DFT results

gas-phase dissociative ionization e⁻ + TiCp → Ti + Cp⁺ + 2 e⁻ by r2SCAN-D4//ωB97X-D3(BJ) (remark: not checked against measurements; a ground state's spin is unsure) => thermodynamic threshold (T = 0 K) 12.27 eV